Calculations on Ba3Cu2Mg2P4 [P-3m1, #164] with r²SCAN yield a calculated E_g^dir of 0.943 eV.
With PET-OMat-S (machine-learned potential), we obtain for kesterite-type Cu2GeMnS4 a bulk elastic modulus of 72 GPa.
In experiments on BeTe (F-43m), the hole mobility is 20 cm²/(V s) (zincblende, 298 K). With PBEsol on HSE06 bands+SOC, we obtain for BeTe [F-43m, #216] a direction-averaged μ_e at 300 K of 381.4 cm²/Vs and a directionally averaged hole mobility at 300 K of 505.1 cm²/Vs.
With BEEF-vdW, we obtain for ordered Mg0.4Zn0.6S [R3m, #160] (+2.25% shear, axes [1-100] and [11-20]) a strain energy per atom of 0.888 meV/atom and a tangential stress of 0.609 GPa.